Computed values

At the HSE level, In4TeSe2 [#58] shows a computed band gap of 0.29 eV.
According to r²SCAN, YHg2 [#191] has a modulus of rigidity of 35 GPa and an elastic modulus of 91 GPa.
At the r²SCAN level, NaZnSnSb [#4] shows an E_f of -0.24 eV/atom.
At the r²SCAN level, AgIn2AlO5 [#187] shows an E_f of -1.97 eV/atom.
According to r²SCAN+rVV10, LiBeAl3(NO2)F13 [#160] has a compression modulus of 40 GPa.
At the r²SCAN+rVV10 level, AcIn3 [#194] shows a volume of 28.8 Å³ per atom.
According to anisotropic Eliashberg theory in r²SCAN, Sc2Os3Al [#194] has a Tc (anisotropic Eliashberg, r2SCAN) of 8.1 K.
According to r²SCAN, Cu13Al2SnS16 [#25] has a compression modulus of 86 GPa.
According to r²SCAN, Zr2Nb7Cd9 [P4/mmm] has a volume of 20.4 Å³ per atom.
According to DD-r²SCANH, AlBP2 [#122] has an excess of the smallest direct bandgap over the fundamental bandgap at the DD-r2SCANH level of 0.00 eV.
According to HSE, Y2RhIrTe2 [#122] has a computed Eg (direct) of 0.49 eV.
According to r²SCAN+rVV10, the (10-10) surface of LiGa3SnP4 [P3m1] (remark: may be polar) has a surface energy per unit area of 1.13 J m⁻².
According to r²SCAN+rVV10, Bi4Sb2O9 [Aem2] has an E_f of -1.30 eV/atom.
At the r²SCAN+rVV10 level, the (01-18) surface of Bi2Sb2Te [R-3m] (remark: perhaps lowered by a distortion) shows a surface energy per unit area of 0.35 J m⁻².
At the r²SCAN+rVV10 level, Ta3N4 [I-4m2] shows a magnetization M of 0.00 μ_B/atom.
At the r²SCAN level, TaCu3Po4 [#42] shows a modulus of rigidity of 19 GPa and an elastic modulus of 47 GPa.
At the Slack's formula on r²SCAN's elastic constants level, Ca2CuZnAl2Sb2O12 [#86] shows a κL (Slack, 300 K) of 11.3 W/mK.
At the r²SCAN level, the (111) surface of RuCd2Sb [#136] shows a surface energy per unit area of 0.87 J m⁻².
According to HSEsol, AuSi2AsP2 [#36] has a static dielectric constant of 15.2.
At the r²SCAN+rVV10 level, Zr3Nb4In [#123] shows a volume of 20.1 Å³ per atom.
At the r²SCAN+rVV10 level, Hg2GaTe3I [#4] shows a magnetization M of 0.00 μ_B/atom.
According to r²SCAN+rVV10, ScBeAs [#187] has a volume of 15.0 Å³ per atom.
According to r²SCAN, WO3 [Aea2] (temperature: 300) has a lattice thermal conductivity along the c axis at room temperature (BTE, r2SCAN) of 2.75 W/mK.
According to r²SCAN+rVV10, TlCuTeS3 [#198] has a magnetization M of 0.00 μ_B/atom.
Experimentally, SiC (hexagonal, P63mc) has a mean surface energy of 3 J/m². At the r²SCAN level, the (310) surface of SiC (carborundum) [#61] shows a surface energy per unit area of 2.78 J m⁻².
According to r²SCAN, Pb4Hf3TiO12 [#146] (remark: with spin-orbit coupling) has a formation energy with respect to competing phases of 36 meV per atom.
At the r²SCAN level, Hf3TaC4 [#166] shows a compression modulus of 269 GPa.
According to r²SCAN, for the best-conducting or the mean polarisation, Ge4Mo3N9 [#160] (remark: above a zero of ε1 at 0.66 eV that is too damped to count) has a ħω_p of the lowest plasmon (most conductive polarisation or polarisation average) of 22.81 eV.
At the r²SCAN level, WReSi2 [#187] shows a volume of 14.5 Å³ per atom.
At the GGA-PBEsol level, BaBeGe [P63/mmc] shows an E_f of -0.30 eV/atom.
According to r²SCAN, Pt2Be2Zn [#71] (spin-restricted) has a volume of 12.5 Å³ per atom.
According to r²SCAN, Y3S4 [#139] (spin-orbit: if heavy) has a minimum over directions of the phonon-limited resistivity ρ at room temperature (r2SCAN, with SOC correction if any) of 26.18 μΩ cm, a r2SCAN electrical resistivity anisotropy ratio (max/min, including any SOC correction) of 1.44, a phonon-limited resistivity at 77 K from the Ziman formula (r2SCAN, including any spin-orbit correction) of 3.69 μΩ cm, a temperature coefficient of the phonon-limited resistivity at room temperature (r2SCAN, with any spin-orbit correction) of 0.378 % per K, a Drude momentum relaxation time of electrons at room temperature in r2SCAN, with any spin-orbit coupling correction included of 12.5 fs and a plasma energy ħω_p (r2SCAN) of 3.67 eV.